Simulation summary

amorphous indium gallium oxide with an atomic In:Ga ratio of 1:2, In atom (neighbours O at 2.04, 2.13, 2.13, 2.15 and 2.16 Å; nearest metal Ga at 3.01 Å; 4.63 Å from the defect) at an O vacancy (charge +1; the missing O was bonded to 3 Ga; nearest metals Ga at 1.8 Å, Ga at 2.0 Å, Ga at 2.2 Å, In at 3.3 Å and Ga at 3.4 Å) by HSE06 on r2SCAN geometries (remark: a learned potential made the glass; this form is never the stable one in HSE06) => s-orbital spin population in the atom's PAW sphere 0.002 electrons, p spin population ρ$_{p}$ inside the atom's PAW sphere 0.002 electrons, d-projected spin population within the atomic PAW sphere 0.001 electrons
amorphous InGaZnO4 of low density (5.24 g/cm³), In atom (neighbours O at 2.03, 2.16, 2.21 and 2.24 Å; nearest metal In at 3.03 Å; 2.46 Å from the defect) at an O vacancy (charge +1; the missing O was bonded to 2 In and 2 Zn; nearest metals In at 2.2 Å, Zn at 2.4 Å, In at 2.5 Å, Zn at 2.6 Å and Ga at 3.7 Å) by HSE06 on r2SCAN geometries (remark: a learned potential made the glass; this form is never the stable one in HSE06) => s-orbital spin population in the atom's PAW sphere 0.066 electrons, p spin population ρ$_{p}$ inside the atom's PAW sphere 0.035 electrons, d-projected spin population within the atomic PAW sphere 0.008 electrons
amorphous Ga$_{2}$O$_{3}$, Ga atom (neighbours O at 1.91, 1.91, 1.93, 1.94 and 2.21 Å; nearest metal Ga at 2.96 Å; 3.76 Å from the defect) at an O vacancy (charge +1; the missing O was bonded to 3 Ga; nearest metals Ga at 1.6 Å, Ga at 1.9 Å, Ga at 2.3 Å, Ga at 3.0 Å and Ga at 3.7 Å) by HSE06 on r2SCAN geometries (remark: a learned potential made the glass; this form is never the stable one in HSE06) => s-orbital spin population in the atom's PAW sphere 0.003 electrons, p spin population ρ$_{p}$ inside the atom's PAW sphere 0.003 electrons, d-projected spin population within the atomic PAW sphere 0.001 electrons
amorphous In-Ga-Zn oxide (In:Ga:Zn = 2:1:3), H atom (neighbours Zn at 1.62 Å (which has 3 O), Zn at 1.71 Å (3 O); nearest O at 2.58 and 2.71 Å) at an O vacancy holding one H (charge 0; as H on metal; the missing O was bonded to 2 In and 2 Zn; nearest metals Zn at 1.9 Å, In at 2.0 Å, Zn at 2.0 Å, In at 2.5 Å and In at 3.5 Å) by LAK on r2SCAN geometries (remark: a learned potential made the glass; it may ionize in a larger cell; this form is never the stable one in HSE06) => s-orbital spin population in the atom's PAW sphere 0.018 electrons